First-principles data

compound  space group  functional  remark  formation enthalpy [eV atom⁻¹]
Sb4Al3PAs6  R3m  r2SCAN+D3(BJ)  -  -0.1
NiPd$_3$Si$_8$  Pm$\bar{3}$m, #221  DFT-r2SCAN  -  -0.2
Cs$_2$Hg$_3$Ti$_2$S$_8$  P$\bar{1}$, #2  r2SCAN+rVV10  doubtful: it includes the strain energy of another functional's geometry  -1.1
Ta2TiGeSi5  C2  OFR2  doubtful: it includes the strain energy of another functional's geometry  -0.4
Au2AgGa  R-3m  DFT-PBEsol  -  -0.1
CoInSn$_4$  P4/mmm, #123  DFT-r2SCAN  -  0.1
Mg$_5$HgO$_6$  Amm2, #38  TPSS  doubtful: it includes the strain energy of another functional's geometry  -2.2
Ti2IrN  R-3m  RPA@r2SCAN  -  -1.2